DFT results

ZnSe (F-43m) with a substitutional bromine concentration of 1.4×10²¹ cm⁻³ (6.25% of the selenium sublattice), neutral dopants on a regular lattice, r2SCAN cell of the dopant-free crystal, SOC off
functional: r²SCAN
remark: not checked against measurements
v_doped/v_undoped (band velocity at the Fermi surface, supercell folding corrected): 0.99
retained spectral weight (unfolded band, Fermi surface): 96 %
Br character of the band at the Fermi surface: 3.3 %
band weight on replaced host atom (undoped, at FS): 2.7 %